Crystal  Method  Remark  Activation barrier from the adsorbed reactant [eV]
the reaction CH3CH2C(O)CHCHCHCH* → CH3CH2C(O)CHCHCCH* + H* on Mo(110)  RPBE//rev-vdW-DF2  -  0.41
bond scission of adsorbed PF2O that gives PFO* and F* on ruthenium (0001)  optB88-vdW//rev-vdW-DF2  the same calculation in rev-vdW-DF2 missed its lab check  0.85